compound	symmetry	theory	result
monoclinic Zn2RhF8	#12	HSE	sizes of the largest moments within atomic spheres (Rh) 0.61 μB
monoclinic Tl2LaAcSe4	#10	r2SCAN+rVV10	energy above hull 18 meV/atom; cohesive energy 4.59 eV/atom; density 6.91 g/cm³; formation energy with spin-orbit coupling -1.600 eV/atom
tetragonal HfNbRu2	#123	r²SCAN	states at Fermi level with spin-orbit coupling 0.83 per eV per atom; cohesive energy with spin-orbit coupling 6.67 eV/atom
orthorhombic Pd2PtTe2	#72	r²SCAN	interband ε2 (0.5 eV) 79; interband ε2 (0.75 eV) 41; interband ε2 (1 eV) 36; interband ε2 (1.25 eV) 24; interband ε2 (1.5 eV) 19; interband ε2 (2 eV) 15